First-principles data

With GGA-PBEsol, we obtain for Mg3Zn3SnO8 [C2/m] a lowest optical phonon at the zone centre (negative if imaginary) of 74.89 cm⁻¹, a mean electronic relative permittivity of 4.113 and a long-wavelength refractive index (mean over directions) of 2.028.
With PET-OMat-S (machine-learned potential), we obtain for Mo4 Pt3 Rh1 [Cmm2] a shear modulus (Hill average) of 133.9 GPa, a Young's modulus (Hill average) of 342.8 GPa, a Poisson's ratio (Hill average) of 0.280, a longitudinal speed of sound in a polycrystal of 5.470 km/s, a transverse speed of sound in a polycrystal of 3.023 km/s and an elastic Debye temperature of 405.0 K.
With r2SCAN+D3(BJ), we obtain for As2 Ba3 O8 [R-3m] a static dielectric constant of 17.4.
With AM05, we obtain for Li1 Na1 O4 Si1 Sr1 [I-4] a volume of 12.1 Å³/atom.
With AK13, we obtain for In1 O12 Y7 [Pm] an electron effective mass of 1.46 m_e.
Calculations on CrRh4 [I4/m] with r²SCAN (remark: without LO-TO splitting) yield a highest zone-center phonon of 221 cm-1.
Calculations on ZnPbPAs [R3m] with HSE yield a calculated band gap of 0.00 eV.
With r²SCAN, we obtain for Ge1 Ni2 Ru2 Si3 Sr2 [C2] a density of 6.085 g/cm³, a mean distance to the nearest neighbour of 2.508 Å, a lattice constant a of 5.701 Å, a lattice constant b of 10.94 Å, a lattice constant c of 5.704 Å and a β of the conventional cell of 90.16 °.
Calculations on Al1 Ga1 P1 Sb1 [Pmm2] with GGA-PBEsol yield a bulk modulus of 66 GPa.
Calculations on Ag3 Cr1 S4 [P-43m] (at the lattice parameters of CrAg3Se4) with TASK yield a magnetic moment of 0.14 μB/atom.
Calculations on Cl1 H1 I2 Rb4 [Cmmm] with vdW-DF3-opt1 (remark: doubtful: it includes the strain energy of another functional's geometry) yield a formation energy of -1.42 eV/atom.
With LDA, we obtain for As1 C2 Hf4 In1 [P-6m2] a formation energy of -0.93 eV/atom.
With MVS, we obtain for Co1 Fe1 Pt2 [P4/mmm] a density of states within about 0.4 eV of the Fermi level of 0.643 states/eV per atom, a spin polarisation near the Fermi level of -59.80 % and a largest spin moment on one atom of 3.287 μB.
Calculations on ordered Sn0.5Si0.5O2 [Cmmm] (+1.5% [001]/[010] shear strain) with LDA (VWN) yield a calculated band gap of 2.14 eV.
Calculations on Br4 Cs2 In1 K1 [P2/m] with PET-OMAD-S (machine-learned potential) yield a volume of 40.1 Å³/atom.
With GGA-PBEsol, we obtain for O6 Sb1 Sr2 Y1 [C2/m] an electron effective mass of 0.42 m_e.
Calculations on Be1 Cu1 F4 [P21/c] with r²SCAN yield a volume of 9.3 Å³/atom.
With PET-MAD-S 1.6 (machine-learned potential), we obtain for Au1 I2 K3 [I4/mmm] a bulk modulus of 12 GPa.
Calculations on Ni1 Sc2 Zn1 [P4/mmm] with MACE-MPA-0 (machine-learned potential) yield a shear modulus (Hill average) of 44.55 GPa, a Young's modulus (Hill average) of 112.9 GPa, an elastic constant C11 of 131.4 GPa, an elastic constant C12 of 55.30 GPa, an elastic constant C13 of 55.40 GPa and an elastic constant C33 of 132.8 GPa.
With MACE-MPA-0 (machine-learned potential), we obtain for Ba1 Ge2 Ir1 Ru1 [F222] a volume of 21.8 Å³/atom.
With rev-vdW-DF2, we obtain for Ca1 La1 Se1 Te1 [R3m] a formation energy of -1.81 eV/atom.
Calculations on SrPt5 [P6/mmm] (-1.2% biaxial strain in the (10-10) plane) with r²SCAN yield a lattice constant c of 4.306 Å, a density of 15.93 g/cm³, a mean distance to the nearest neighbour of 2.742 Å, a shortest distance from Sr to its first shell of neighbours of 3.127 Å, a longest distance from Sr to its first shell of neighbours of 3.487 Å and a strain normal to the (10-10) plane of 1.280 %. When unstrained SrPt5 (Cu5Ca type, P6/mmm) is measured, a = 5.397, c = 4.364 Å (X-ray diffraction) and the density is 16.14 g/cm³.
With r²SCAN, we obtain for NbWMo2Si8 [Pmmm] a volume of 13.7 Å³/atom.
With SevenNet-0 (machine-learned potential), we obtain for Ni1 P2 Y1 [I-4m2] (remark: without LO-TO splitting) a highest zone-center phonon of 393 cm-1.